First-principles data

Calculations on Cd$_2$Zn$_3$MgO$_6$ (Cm) ((100)-plane biaxial strain: +2%) with DFT (PBE) yield a mean atomic volume of 14 Å³/atom.
With DFT (r2SCAN), we obtain for Hg$_4$Ni (Im$\bar{3}$m) (at a pressure of 4.5 GPa) a mean atomic volume of 21 Å³/atom.